Calculated properties

With r²SCAN, we obtain for tetragonal Ba2Sr2Se3Te (space group #139) a VRH shear modulus G of 23.69 GPa, a Hill-averaged Young's modulus of 58.94 GPa, a C11 of 87.10 GPa, a C12 of 12.46 GPa, a C13 of 13.46 GPa and a C33 of 92.90 GPa.
Calculations on Ga substituting for Zn in tetragonal PdCuZnAl (space group #99) (substituted fraction x = 1/8) with r²SCAN-L yield a N(E) within ~0.4 eV of EF of 0.276 states/eV per atom.
With HSE06, we obtain for a neutral missing Bi atom in trigonal KBiS2 (space group #164) (cell size N_atoms = 36) (remark: doubtful) a cell spin magnetic moment of 3 μB.
Calculations on the (10-10) facet of rhombohedral BaCu2Al (space group #166) (7.4 Å thick film) with HSEsol (remark: doubtful) yield a N(E) within ~0.2 eV of EF of 0.406 states/eV per atom.
With HSE06, we obtain for the (10-10) facet of hexagonal Sc3Ru2IrAl3 (space group #189) (11.7 Å thick film) a calculated band-gap energy of 0.0 eV.
Calculations on the (010) facet of monoclinic Cu2CdIn2Se5 (space group #8) (4.1 Å thick film) with r²SCAN yield an ionization energy of 5.0 eV.
With PBEsol+U, we obtain for the (001) facet of clinopyroxene NaFeGe2O6 (10.5 Å thick film) (remark: not the ground state; doubtful: it includes the strain energy of another functional's geometry) a surface energy per unit area of 1.1 J m-2.
With r²SCAN+D3(BJ), we obtain for a sheet of In2TeSe (space group P-3m1) (2 layers) a conduction-band effective mass of 0.16 m0.
Calculations on orthorhombic ordered K0.5Li0.5Br (space group #63) with PBEsol yield a lattice parameter a of 4.252 Å, a lattice parameter b of 14.48 Å and a cell length c of 7.495 Å.
With LDA+U, we obtain for Ta substituting for Ti in Fe2TiO5 (space group C2/c) (1 in 4) a cell spin magnetic moment of 0.987 μB and a maximum site-projected spin moment of 4.085 μB.
Calculations on In substituting for Ge in W3Mo2Ge2Si8 (space group C2/m) (1 in 6) with MS-PBEl yield a N(E) within ~0.4 eV of EF of 0.176 states/eV per atom.
With PBEsol, we obtain for the (10-10) facet of rhombohedral CdSn3Se4 (space group #166) (3.6 Å thick film) a CBM depth below vacuum of 4.5 eV.